Crystal; Space group; System; Theory; Remark; Result
gold tin antimonide (AuSn4Sb); C2/c, No. 15; (1 1 0) surface plane, thickness t = 11.4 Å; WC; -; mean density of states in a window of roughly ±0.2 eV centred on E_F 0.457 states/eV per atom
Ru-Ir-Ni-Al compound RuIr2NiAl4; P4mm, No. 99; (1 1 0) surface plane, thickness t = 10.5 Å; SOGGA; -; mean density of states in a window of roughly ±0.2 eV centred on E_F 0.425 states/eV per atom
Y-Ir-Ga compound YIrGa; Pnma, No. 62; (0 0 1) surface plane, thickness t = 3.8 Å; HSE03; doubtful; mean density of states in a window of roughly ±0.2 eV centred on E_F 0.430 states/eV per atom
Co-Ag-Al compound Co2AgAl; P-6m2, No. 187; (11-20) surface plane, thickness t = 5.3 Å; DFT-r2SCAN; -; "mean density of states in a window of roughly ±0.2 eV centred on E_F 0.562 states/eV per atom; spin polarization P close to the Fermi level -30.67 %; largest local magnetic moment (spin contribution) 1.835 Bohr magnetons"
MnSn; P6/mmm; (10-11) surface, 4.2 Å film; optB86b-vdW; doubtful; "mean density of states in a window of roughly ±0.2 eV centred on E_F 0.874 states/eV per atom; spin polarization P close to the Fermi level -46.59 %"
lanthanum iridium gallium germanide (LaIr2GaGe); P4/nmm, No. 129; (1 0 0) surface plane, thickness t = 6.3 Å; DFT-HSE06; -; mean density of states in a window of roughly ±0.2 eV centred on E_F 0.426 states/eV per atom
La-Ag-Al compound La6Ag5Al; Cmmm, No. 65; (1 0 0) surface plane, thickness t = 7.9 Å; DFT-r2SCAN; -; mean density of states in a window of roughly ±0.2 eV centred on E_F 1.048 states/eV per atom
Ta-Ru compound Ta5Ru; Cmmm, No. 65; (0 1 0) surface plane, thickness t = 13.7 Å; DFT (LDA); -; mean density of states in a window of roughly ±0.2 eV centred on E_F 0.889 states/eV per atom